Within r2SCAN, the (110) surface of CuAl2-type Ta2Ni in I4/mcm (no spin) is found to have a γ_surf of 3.0 J m-2.
Within r²SCAN+rVV10, a (411)-oriented surface of tetragonal UPt8 in I4/mmm, #139 is found to have a γ_surf of 2.1 J m-2.
A (001)-oriented surface of monoclinic Rh4SiAs3 in Pm, #6 was studied in r2SCAN, where its γ_surf equals 1.1 J m-2.
A (10-10)-oriented surface of stillwellite-type LaGeBO5 in P31, #144 was studied in r2SCAN, where its γ_surf equals 1.0 J m-2.
A (111)-oriented surface of tetragonal HoCr4Al8 in I4/mmm, #139 was studied in r2SCAN, where its γ_surf equals 1.7 J m-2.
Within r2SCAN, the (221) surface of Pd4CdSi2 in P42/mnm (remark: perhaps lowered by a distortion) is found to have a γ_surf of 1.2 J m-2.
Within r²SCAN+rVV10, a (113)-oriented surface of tetragonal Pr2ZnBi4 in P-4m2, #115 is found to have a γ_surf of 0.8 J m-2.
Within r2SCAN, the (210) surface of NbNiGe in Pnma (no spin) is found to have a γ_surf of 2.0 J m-2.
A (110)-oriented surface of tetragonal Ga2SnS in I-42d, #122 was studied in r2SCAN, where its γ_surf equals 0.5 J m-2.
A (201)-oriented surface of orthorhombic Ag4ZnGa in Pnma, #62 was studied in RPBE, where its γ_surf equals 0.6 J m-2.
Within r2SCAN, a (210)-oriented surface of cubic ordered Cd0.25Zn0.75S in P-43m, #215 is found to have a γ_surf of 0.7 J m-2.
A (110)-oriented surface of monoclinic ordered CdSnSb0.5P1.5 in C2, #5 was studied in r²SCAN+rVV10, where its γ_surf equals 0.8 J m-2.
A (111)-oriented surface of cubic Mn3Co20B6 in Fm-3m, #225 was studied in r2SCAN, where its γ_surf equals 2.4 J m-2.
A (10-12)-oriented surface of hexagonal Sr3MnN3 in P63/m, #176 was studied in r2SCAN, where its γ_surf equals 0.8 J m-2.
A (11-26)-oriented surface of trigonal Zr9O2N4 in P-3c1, #165 was studied in PBEsol, where its γ_surf equals 2.2 J m-2.
The (001) surface of BaCaO2 in I41/amd was studied in r2SCAN (remark: perhaps lowered by a distortion), where its γ_surf equals 0.6 J m-2.
Within r²SCAN+U, a (100)-oriented surface of MgMnSiO4 olivine is found to have a γ_surf of 0.9 J m-2.
Within PBEsol, a (111)-oriented surface of cubic LiRhIn2 in Fm-3m, #225 (alternative termination) is found to have a γ_surf of 1.0 J m-2.
A (101)-oriented surface of zircon-type BiVO4 was studied in r2SCAN, where its γ_surf equals 0.5 J m-2.
Within r²SCAN+rVV10, a (20-1)-oriented surface of monoclinic RbAg2CuTe2 in C2/m, #12 is found to have a γ_surf of 0.4 J m-2.
The (10-13) surface of hexagonal GeSb4Te7 in P-3m1 was studied in r2SCAN, where its γ_surf equals 0.2 J m-2.
Within r2SCAN, a (001)-oriented surface of tetragonal Mo5B3 in I4/mcm, #140 is found to have a γ_surf of 3.0 J m-2.
Within r²SCAN+rVV10, a (100)-oriented surface of tetragonal Pd4Cu3Sb in P4/mmm, #123 is found to have a γ_surf of 1.5 J m-2.
Within r2SCAN, a (100)-oriented surface of orthorhombic DyGaO3 in Pnma, #62 is found to have a γ_surf of 1.5 J m-2.
A (211)-oriented surface of tetragonal Fe2B in I4/mcm, #140 was studied in r2SCAN, where its γ_surf equals 2.6 J m-2.
Within r2SCAN, the (101) surface of Hf3ZrO8 in P-4m2 is found to have a γ_surf of 1.1 J m-2.
A (110)-oriented surface of orthorhombic ZnGaAlO4 in Cmcm, #63 was studied in r2SCAN, where its γ_surf equals 1.2 J m-2.
Within r2SCAN, the (203) surface of Li2Ag4In3 in C2/m is found to have a γ_surf of 0.7 J m-2.
Within r2SCAN, a (110)-oriented surface of A15 W3Si in Pm-3n, #223 is found to have a γ_surf of 2.7 J m-2.
A (10-13)-oriented surface of trigonal Ni7TiO16 in P-3m1, #164 (spin polarization neglected) was studied in r²SCAN+U+rVV10, where its γ_surf equals 1.1 J m-2.
Within r²SCAN+rVV10, a (001)-oriented surface of orthorhombic CsAuTe in Pmma, #51 is found to have a γ_surf of 0.2 J m-2.
Within r2SCAN, a (101)-oriented surface of orthorhombic CaPbAl4O8 in Imm2, #44 is found to have a γ_surf of 1.5 J m-2.